Simulation summary

According to PBE, Hg_Al (3-fold site) in trigonal Al2NP (P3m1, #156) (1 out of 18) has a substitution energy E_sub of 2.01 eV.

According to PBE, Mo substituting for Ti (site 1 of 2) in HfTi2NbN4 (P3m1) (1 in 8) has a substitution energy E_sub of 2.61 eV.

According to r2SCAN, In_W in trigonal NbSe2Te2W (P3m1, #156) (1 out of 4) (remark: doubtful: it includes the strain energy of another functional's geometry) has a substitution energy E_sub of 2.49 eV.

According to PBE, P_Ge (site 5 of 9) in trigonal ordered Ge0.75Si0.25 (P3m1, #156) (1 out of 27) (remark: doubtful: it includes the strain energy of another functional's geometry) has a substitution energy E_sub of 0.34 eV.

According to MACE-MPA-0 (machine-learned potential), Ba_Sr in orthorhombic Cu2O2Sr (Fddd, #70) (1 out of 6) has a substitution energy E_sub of 0.33 eV.

According to r²SCAN+D3(BJ)-ATM, Sn_Bi (site 6 of 8) in trigonal ordered Bi2Te0.25Se0.75 (P3m1, #156) (1 out of 32) (remark: doubtful: it includes the strain energy of another functional's geometry) has a substitution energy E_sub of 0.50 eV.

According to PBE, S substituting for P in Ga4As3P (P-43m) (1 in 4) (remark: doubtful: it includes the strain energy of another functional's geometry) has a substitution energy E_sub of 0.40 eV.

According to LDA, Ga_Al in w-AlN (biaxial ε_∥ = +2.4% on (0001), doping level 1/36) (remark: doubtful: it includes the strain energy of another functional's geometry) has a substitution energy E_sub of 1.91 eV.

At the r2SCAN level, Ta substituting for Ti (site 2 of 2) in Ti4Si3Ge (Fmmm) (1 in 16) shows a substitution energy E_sub of 0.70 eV.

At the SevenNet-0 (machine-learned potential) level, Ga substituting for Si in willemite-II Si3N4 (I-43d) (1 in 12) shows a substitution energy E_sub of 2.64 eV.

According to r2SCAN, P_N in B1 HfN (1 out of 16) has a substitution energy E_sub of 3.73 eV.

According to PBE, N_O (next to 2 Ir and 1 Ti) in orthorhombic Ir2NbO8Ti (Cmmm, #65) (1 out of 16) has a substitution energy E_sub of 2.55 eV.

According to r2SCAN, W_Nb in tetragonal MgNbO6Ta (P-42_1m, #113) (1 out of 4) (remark: doubtful) has a substitution energy E_sub of 2.81 eV.

At the PBEsol level, As_Sn in monoclinic Al3SiSnY2 (Cm, #8) (1 out of 4) shows a substitution energy E_sub of -0.92 eV.

According to PBE, Co substituting for Cu (site 1 of 2) in Cu2ZnHfS4 (I-4) (1 in 8) has a substitution energy E_sub of 1.07 eV.

At the vdW-DF2 level, P_Se in trigonal MoS3SeV (P3m1, #156) (1 out of 4) (remark: doubtful: it includes the strain energy of another functional's geometry) shows a substitution energy E_sub of 1.20 eV.